We ran rev-vdW-DF2//r2SCAN+rVV10 on the reaction Ru(tmm)(CO)3 → Ru(tmm)(CO)2* + CO* (Ru(tmm)(CO)3 = tricarbonyl(trimethylenemethane)ruthenium) at a full inhibitor layer of butanethiol (bound by BuSH → C4H9S* + ½ H2; 6.1 per nm²) on bare Cu(111) (1.48 nm² cell) (remark: not checked against measurements; a structure isn't fully relaxed; a surface atom is drawn up, over an unknown barrier; from a constrained structure, not a true saddle; the inhibitors move aside, over an unknown barrier) and found that its transition-state energy (relative to the separated reactants) is 3.90 eV, its activation barrier (from the adsorbed state) is 4.17 eV and its shift of the transition-state energy by the inhibitor (inhibited less uninhibited surface, each at its best site) is 3.97 eV.

When the reaction P-O + H2 → P-H + H-O of one molecule with one P-O bond in phosphosilicate glass with one P to eight Si (modelled as Si32P4O74) (at one 1.57 Å bond picked as typical, with the attacked P bonded to 4 O, and the leaving O to 1 P and 1 Si at an angle of 153° to the bond) is calculated with r2SCAN on r2SCAN+rVV10 geometries (remark: barely checked against measurements; the glass is a bond-switching model; probably about 0.2 eV too low, to judge by coupled cluster on molecules; the highest of 2 saddles; the H passes by way of another atom; a higher saddle may lie on the way), the transition-state energy (relative to the free gas and the empty glass) is 2.43 eV and the activation barrier (from the molecule's lowest state beside the bond) is 2.47 eV.

When the reaction HfCl4 → HfCl3* + Cl* at a full inhibitor layer of butylamine (bound by BuNH2 + OH* → C4H10N* + H2O; 4.2 per nm²) on amorphous HfO₂ surface bearing 6.7 OH groups per nm² (in-plane cell area 1.19 nm²) is calculated with HSE06-D3(BJ)//r2SCAN+rVV10 (remark: not checked against measurements; from a constrained structure, not a true saddle; one patch of a glass that a learned potential made; other bonds change too), the transition-state energy (relative to the separated reactants) is -1.89 eV and the shift of the transition-state energy by the inhibitor (inhibited less uninhibited surface, each at its best site) is 0.48 eV.

We ran r2SCAN+rVV10 on the reaction [C5H6O2]H* + Hf(MeCp)2Me(OMe) → [C5H6O2]Hf(MeCp)2(OMe)* + CH4 (Hf(MeCp)2Me(OMe) = methoxo(methyl)bis(methylcyclopentadienyl)hafnium) at a full inhibitor layer of acetylacetone (enol) (bound by Hacac → C5H7O2* + ½ H2; 2.5 per nm²) on clean Ru(0001) (in-plane cell area 1.57 nm²) (remark: not checked against measurements) and found that its transition-state energy (relative to the separated reactants) is 0.43 eV, its activation barrier (from the adsorbed state) is 1.44 eV, its reaction energy (from the separated reactants to the adsorbed products) is -1.42 eV and its reaction energy (from the separated reactants to the separated products) is -1.24 eV.

When the reaction O-[C3H9Si]* + AlMe3 → O-AlMe2* + [C3H9Si]Me (AlMe3 = trimethylaluminium) at a full inhibitor layer of (dimethylamino)trimethylsilane (bound by SiMe3(NMe2) + H* → SiC3H9* + C2H7N; 2.7 per nm²), less one molecule per cell, on amorphous Al₂O₃ surface bearing 7.2 OH groups per nm² (in-plane cell area 1.11 nm²) is calculated with ωB97M-V//r2SCAN+rVV10 (remark: not checked against measurements; from a constrained structure, not a true saddle; one patch of a glass that a learned potential made; the slab has a lower form), the transition-state energy (relative to the separated reactants) is 0.12 eV and the activation barrier (from the adsorbed state) is 1.94 eV.

We ran optB88-vdW//r2SCAN+rVV10 on the reaction nPrCOOH → C4H7O* + O* + H* (in which further bonds part too; nPrCOOH = butanoic acid) on clean W(110) (in-plane cell area 1.13 nm²) (remark: r2SCAN+rVV10 missed its lab check on barriers) and found that its transition-state energy (relative to the separated reactants) is -1.31 eV.

We ran rev-vdW-DF2 on r2SCAN+rVV10 geometries on the reaction Si-O + HF → Si-F + H-O of one molecule with one Si-O bond in BPSG with an atomic ratio B:P:Si = 3:2:14 (modeled as Si₂₈B₆P₄O₇₅) (min. found across such bonds) (remark: barely checked against measurements; the glass is a bond-switching model; probably about 0.2 eV too low, to judge by coupled cluster on molecules) and found that its transition-state energy (relative to the free gas and the empty glass) is 0.62 eV.

We ran HSE06-D3(BJ)//r2SCAN+rVV10 on the reaction O-H* + Ru(EtCp)2 → O-Ru(EtCp)* + EtCpH (Ru(EtCp)2 = bis(ethylcyclopentadienyl)ruthenium) at a full inhibitor layer of butanethiol (bound by BuSH + OH* → C4H9S* + H2O; 3.1 per nm²) on amorphous Ta₂O₅ surface bearing 4.7 OH groups per nm² (in-plane cell area 1.27 nm²) (remark: not checked against measurements; from a constrained structure, not a true saddle; one patch of a glass that a learned potential made; the slab has a lower form) and found that its transition-state energy (relative to the separated reactants) is 0.72 eV, its activation barrier (from the adsorbed state) is 1.59 eV and its shift of the transition-state energy by the inhibitor (inhibited less uninhibited surface, each at its best site) is 0.62 eV.

When the reaction MoF6 → MoF5* + F* at a full inhibitor layer of acetic acid (bound by AcOH + OH* → C2H3O2* + H2O; 3.4 per nm²) on amorphous SiO₂ surface bearing 4.1 OH groups per nm² (in-plane cell area 1.45 nm²) is calculated with r2SCAN+rVV10 (remark: not checked against measurements; an unconfirmed saddle; one patch of a glass that a learned potential made; the slab has a lower form), the transition-state energy (relative to the separated reactants) is 0.88 eV and the activation barrier (from the adsorbed state) is 1.41 eV.

When the reaction O-H* + HfCl4 → O-HfCl3* + HCl at a full inhibitor layer of aniline (bound by aniline + OH* → C6H6N* + H2O; 3.6 per nm²), less one molecule per cell, on wurtzite CoO(0001) with 5.7 bridging OH per nm² (a model of native cobalt oxide) (in-plane cell area 1.40 nm²) is calculated with HSE06-D3(BJ)//r2SCAN+rVV10 (remark: not checked against measurements; from a constrained structure, not a true saddle; the true top may be higher), the transition-state energy (relative to the separated reactants) is -1.85 eV, the activation barrier (from the adsorbed state) is 1.08 eV and the shift of the transition-state energy by the inhibitor (inhibited less uninhibited surface, each at its best site) is 0.85 eV.

We ran HSE06-D3(BJ)//r2SCAN+rVV10 on the reaction O-[C5H13O2Si]* + Ru(EtCp)2 → O-Ru(EtCp)* + [C5H13O2Si]EtCp* (Ru(EtCp)2 = bis(ethylcyclopentadienyl)ruthenium) at a full inhibitor layer of trimethoxy(propyl)silane (bound by Si(nPr)(OMe)3 + H* → SiC5H13O2* + CH4O; 2.3 per nm²), less one molecule per cell, on hydroxylated m-ZrO₂(1̄11), bridging OH coverage 4.5 nm⁻² (in-plane cell area 1.33 nm²) (remark: not checked against measurements) and found that its transition-state energy (relative to the separated reactants) is 2.75 eV, its activation barrier (from the adsorbed state) is 4.12 eV and its reaction energy (from the separated reactants to the adsorbed products) is 2.64 eV.

We ran r2SCAN on r2SCAN+rVV10 geometries on the reaction B-O + NH3 → B-NH2 + H-O of one molecule with one B-O bond in B-doped silica glass with B/Si = 4/15 (simulated as Si₃₀B₈O₇₂) (one typical site, d(B–O) = 1.36 Å, ∠B–O–Si = 143°, attacked B coordination 3 O, leaving O coordination 1 B + 1 Si) (remark: barely checked against measurements; the glass is a bond-switching model; probably about 0.2 eV too low, to judge by coupled cluster on molecules) and found that its transition-state energy (relative to the free gas and the empty glass) is 0.97 eV and its activation barrier (from the molecule's lowest state beside the bond) is 1.56 eV.